optB86b-vdW on r²SCAN geometries gives vacancy-assisted hafnium migration in RuSi (ruthenium monosilicide) (space group Pm-3m, cubic) (Si-site substitutional–vacancy pair, vacancy also on the Si site) (remark: not checked against measurements) a solute-vacancy binding energy (positive if they attract) of 0.22 eV.

harmonic transition-state theory on RPBE//rev-vdW-DF2 gives the reaction Ni(CH3N(CH3)CH2C(CH3)O)(dmap)* → Ni(dmap)* + CH3N(CH3)CH2C(CH3)O* on Al-terminated Ni2Al3(10-11) (dmap: 1-dimethylamino-2-propoxide) (remark: a bond is so stretched that an adsorbate may be little more than its pieces) a log10 of the forward rate constant in s⁻¹ (200 °C) of 6.0, a log10 of the forward rate constant in s⁻¹ (300 °C) of 7.4 and a log10 of the forward rate constant in s⁻¹ (400 °C) of 8.4.

r²SCAN+rVV10 gives a slab model of the orthorhombic Pca21 Hf0.5Zr0.5O2 (011) surface (free-standing, 8 cation layers) (polar axis: c, ordering: alternate Hf/Zr planes, surface substitution: O → NH, count on each face: 1 per 37 Å² cell) (remark: not checked against measurements; it may have no barrier to the lower form; only metastable) a mean bond length of O bound to 2 cations (at the polarization's negative face) of 2.05 Å, a mean Bader charge of O bound to 2 cations (at the polarization's negative face) of -1.31 e, a mean bond length of O bound to 3 cations (at the polarization's negative face) of 2.12 Å, a mean Bader charge of O bound to 3 cations (at the polarization's negative face) of -1.31 e, a mean bond length of OH bound to 2 cations (at the polarization's negative face) of 2.22 Å and a mean Bader charge of OH bound to 2 cations (at the polarization's negative face) of -0.72 e.

rev-vdW-DF2 predicts that an ordered monolayer of the phosphonic acid C6H6F9O3P (R-PO(OH)2 → RPO3H* + ½ H2, R = 1H,1H,2H,2H-perfluorohexyl) on bare Cu(100) (2.25 molecules per nm², 1 per cell) (remark: this kind of calculation missed its lab check) has a monolayer thickness (from the uncoated surface's top atom to the molecules', not counting H) of 8.3 Å.

DD-PBE0 on HSE06 geometries predicts that oxygen-site phosphorus in bixbyite indium oxide (charge +2, spin 1/2, about C1 symmetry, nucleus: In with 6 O at 2.10 to 2.26 Å, 3.26 Å from the atom with the most spin) (remark: this charge is never the stable one) has a quadrupole coupling eQVzz/h of ¹¹⁵In of 176 MHz and a net spin on the atom (in its Voronoi cell) of 0.003 electrons.

transition-state theory on HSE06-D3(BJ)//r²SCAN+rVV10 with a ωB97M-V cluster correction predicts that the reaction O-SiH2(NEt2)* + NH3 → O-SiH(NH2)(NEt2)* + H2 (co-reactant's ligand exchange; following O-H* + SiH2(NEt2)2 → O-SiH2(NEt2)* + HNEt2; the grafted Si is bonded to one O of the surface) on α-cristobalite SiO2(101) with 4.9 single silanols per nm² (1.63 nm² cell) (remark: r2SCAN+rVV10 missed its lab check on barriers; a higher saddle may lie on the way) has a log10 of the rate of crossing the barrier in s⁻¹ (from the gas at 1 Torr, per free site, 100 °C) of -9.9, a log10 of the rate of crossing the barrier in s⁻¹ (from the gas at 1 Torr, per free site, 200 °C) of -7.5, a log10 of the rate of crossing the barrier in s⁻¹ (from the gas at 1 Torr, per free site, 300 °C) of -5.9, a log10 of the rate of crossing the barrier in s⁻¹ (from the gas at 1 Torr, per free site, 400 °C) of -4.8, a log10 of the rate constant of crossing the barrier in s⁻¹ (from the adsorbed state, 100 °C) of -7.8 and a log10 of the rate constant of crossing the barrier in s⁻¹ (from the adsorbed state, 200 °C) of -3.7.

RPBE//rev-vdW-DF2 predicts that CHNC* dissociation into CH* and CN* on the Al/Ru-terminated RuAl(110) surface (remark: not checked against measurements) has a reaction energy (each species adsorbed separately) of -0.78 eV.

harmonic transition-state theory on rev-vdW-DF2 predicts that the reaction Mo(CH2CHCH2)Cp(CO)2* + H* → Mo(CH2CHCH2)(CO)2* + CpH* on Mo(321) (remark: this method missed its lab check on barriers; the barrier may be far too high, as the path may not begin at the reactant's lowest pose; only an estimate, as no saddle converged) has a log10 of the backward rate constant in s⁻¹ (300 °C, per site at unit coverages) of 0.0.